At the r2SCAN meta-GGA level, an O atom (bonded to 1 Ga and 2 Zn; 3.07 Å from the defect) at an O vacancy holding two H (charge +2; as one H on metal and a hydroxyl; the missing O was bonded to 2 In, 1 Ga and 1 Zn; nearest metals Ga at 1.7 Å, Zn at 2.2 Å, In at 2.3 Å, In at 2.3 Å and In at 3.7 Å) in amorphous InGaZnO4 quenched at 270 K/ps (remark: such values missed their lab check; a learned potential made the glass) shows a ¹⁷O quadrupolar coupling constant C_Q of 5.29 MHz and a quadrupole asymmetry parameter η of 0.78.

According to r²SCAN on r²SCAN+rVV10 geometries, one CO2 molecule in amorphous SiO2 of ordinary density, built by bond switching (at one cell's lowest site, centred 2.68 Å from the nearest atom of the undisturbed glass, closest contact C to O 2.73 Å) (remark: not checked against measurements; the glass is a bond-switching model) has a solution energy E_sol (gas-phase reference, negative = bound) of -0.22 eV.

At the PBEsol on HSE06 geometries level, interstitial Au in monoclinic HfO2 [P21/c] (charge +2, spin 1/2, about Ci symmetry, nucleus: O with 3 Hf at 2.02 to 2.12 Å, 4.69 Å from the atom with the most spin, mean of 2 alike) (remark: this charge is never the stable one) shows a ¹⁷O isotropic hyperfine coupling constant of -1.54 MHz, a uniaxial hyperfine constant b of the oxygen-17 nucleus (A∥ = a + 2b) of -1.11 MHz, a quadrupolar coupling constant χ of oxygen-17 of -0.64 MHz and a N↑ − N↓ in the atom's Voronoi cell of 0.007 electrons.